{"compound": "Ti₈PbO₉", "space_group": "R3m", "system": "well-separated dopants", "method": "GFN1-xTB (tight binding)", "density of states within about 0.4 eV of the Fermi energy [states/eV per atom]": 1.774}
{"compound": "Ir₂B₃", "space_group": "P6₃/mmc", "method": "DFT-PBEsol", "formation energy per atom [eV atom⁻¹]": -0.2}
{"compound": "Y₆P₃TeSe₂", "space_group": "P1̄", "system": "bromine substituting for selenium, 1-in-6 replacement", "method": "MACE-MPA-0 (machine-learned potential)", "substitutional energy [eV]": 1.1}
{"compound": "Ta₄AuC₂P", "space_group": "P6̄m2", "system": "neutral vacant gold site, 32 atoms/cell", "method": "DFT-PBEsol", "density of states within about 0.4 eV of the Fermi energy [states/eV per atom]": 0.404}